DFT results

Hf₂ZrSnS₈ (Pm, No. 6), freestanding sheet, 1 layer | r2SCAN+D3(BJ) | electron effective mass m*: 0.35 mₑ
Sr5Sb4O15 (P-3m1) | r2SCAN meta-GGA (remark: doubtful: the gap is so narrow that the bands may be inverted) | electron effective mass m*: 0.25 mₑ
CaCu₃Si₂Ge₂O₁₂ (C2/m, No. 12) | r2SCAN+rVV10 (remark: doubtful) | electron effective mass m*: 7.65 mₑ
BiAsTe₃ (P2₁/m, No. 11) | HSE06 hybrid DFT | electron effective mass m*: 0.18 mₑ